scission by HF(aq) with H3PO4(aq) of the Si–N bond in the Si(NHSiH3)2(NH2)-NHSiH3 cluster model of SiN_x, associative mechanism, 3 additional explicit waters, preformed etchant complex at 1 mol/L by r2SCAN-D4/SMD//B3LYP-D4 (remark: this method missed its lab check) → free energy of the pre-reaction complex with respect to the isolated reactants at 25 °C -18.0 kJ mol⁻¹, Gibbs free energy of the first transition state (Si-F bond formation and H transfer) relative to the separated reactants at 25 °C 16.5 kJ mol⁻¹, ΔG of the first intermediate (adduct) vs. separated reactants at 25 °C -51.4 kJ mol⁻¹, Gibbs free energy of the second transition state (H transfer) relative to the separated reactants at 25 °C -50.9 kJ mol⁻¹, relative free energy at 25 °C of the adduct formed as the second intermediate, with the sum of the isolated reactants set to zero -47.8 kJ mol⁻¹, G(TS3, Si-N breaking) − ΣG(isolated reactants) at 25 °C -29.2 kJ mol⁻¹
the aqueous cleavage of the Si-C bond of SiF3-CH2F (a cluster model of a low-k film, as made or after a plasma) by acid hydrolysis with H3O⁺, 3 further explicit waters, etchant at 1 mol/L, associative path by LC-ωPBE-D3(BJ)/SMD//B3LYP-D4 (remark: this method missed its lab check; probably too high, as the hydronium must stay beside the bond) → free energy of the pre-reaction complex with respect to the isolated reactants at 25 °C 39.3 kJ mol⁻¹, ΔG of the first intermediate (adduct) vs. separated reactants at 25 °C 44.8 kJ mol⁻¹, free energy of the second transition state (2 hydrogen transfers) with respect to the isolated reactants at 25 °C 51.1 kJ mol⁻¹, relative free energy at 25 °C of the adduct formed as the second intermediate, with the sum of the isolated reactants set to zero 51.1 kJ mol⁻¹, Gibbs energy of the third transition state relative to the separated reactants (Si-O forms, Si-C breaks and H transfer, 25 °C) 169.4 kJ/mol, Gibbs free energy change from the separated reactants to the product complex at 25 °C -61.8 kJ mol⁻¹